Computed values

Within HSE06+D3, NaCl-type DyAs (remark: 4f levels left out) is found to have a theoretical band gap of 0.00 eV.

CsCl-type CsAu (r2SCAN-optimized structure) was studied in an optimally tuned hybrid with spin-orbit coupling, where its theoretical band gap equals 1.54 eV. Experiment gives it an optical gap of 2.6 eV (CsCl type, 298 K).